Calculated properties

Crystal; System; Method; B-Cl internuclear distance for the bond formed in going from reactants to products [Å]; B-Cl Mayer bond order (bond formed by the reaction)
pre-reaction complex of the gas-phase ligand exchange RuHCl3 + BH3 → RuH2Cl2 + BH2Cl; spin singlet; ωB97X-D3(BJ); 3.25; 0.00